According to DFT-r2SCAN, Fr2AgAlF6 (Fm-3m) has a me* of 0.53 mₑ.

According to DFT-r2SCAN, Ta3Rh2Pt3 (Immm) has a mean net atomic charge of Ta from Bader analysis of 1.39 e, a mean net atomic charge of Rh from Bader analysis of -0.51 e and a mean net atomic charge of Pt from Bader analysis of -1.05 e.

According to r2SCAN+U+rVV10, MnIn2SnCl6 (R-3) has a Vzz at the Mn nucleus of 0.049 ×10²¹ V/m², a η of the EFG at Mn of 0.06, a Mn quadrupolar coupling magnitude of 0.395 MHz, a highest pure quadrupole resonance frequency of manganese of 0.118 MHz, a Vzz at the In nucleus of 0.64 ×10²¹ V/m² and a η of the EFG at In of 0.00.

According to DFT-r2SCAN, Hf6PdIn2 (P-62m) has a density of states at the Fermi level with spin-orbit coupling of 0.71 per eV per atom.

At the r2SCAN+U+rVV10 level, KMn2PdBr8 (P-1) shows a ΔHf of -1.00 eV atom⁻¹.

According to DFT-r2SCAN, Sc13Hf3 (Amm2) has an interstitial electron count per f.u. of 0.51.

At the DFT-r2SCAN level, Ni2PdSn4 (R-3m) shows a position of the reflectivity dip of 610 nm and a dip reflectance of 56 %.

At the DFT-r2SCAN level, Y2Fe3Ni (R-3m) shows an unscreened intraband plasma energy of 3.42 eV, a minimum unscreened plasma energy over polarizations of 3.29 eV, a lowest bulk plasmon energy of 8.27 eV, a localized surface plasmon resonance quality factor −ε1/ε2 at 633 nm of 0.26, a percentage of solar radiation absorbed by an opaque slab of 40 % and a T_vis of a 10 nm film of 25 %.

According to DFT-r2SCAN, YMg9Zn3 (C2/m) has a 4d orbital population per Y atom (occupied states) of 2.9, an occupied Y 4d band center relative to the Fermi level of -1.30 eV, a 3d orbital population per Zn atom (occupied states) of 10 and an occupied Zn 3d band center relative to the Fermi level of -7.56 eV.

At the r2SCAN+U level, K3FeO3 (C2/m) shows an elastic stiffness constant C44 of 18.1 GPa, an elastic stiffness constant C55 of 29.1 GPa, an elastic stiffness constant C66 of 13.5 GPa, an elastic stiffness constant C15 of -5.2 GPa, an elastic stiffness constant C25 of -1.2 GPa and an elastic stiffness constant C35 of 2.7 GPa.

At the DFT-r2SCAN level, Ca2PtAu2 (C2/m) shows a 5d orbital population per Pt atom (occupied states) of 9.5, an occupied Pt 5d band center relative to the Fermi level of -2.54 eV, a 5d orbital population per Au atom (occupied states) of 9.8 and an occupied Au 5d band center relative to the Fermi level of -4.53 eV.

At the r2SCAN+U level, Bi2CuO4 (I4/mmm) shows a mean net atomic charge of Bi from Bader analysis of 1.95 e, a mean net atomic charge of Cu from Bader analysis of 1.07 e and a mean net atomic charge of O from Bader analysis of -1.24 e.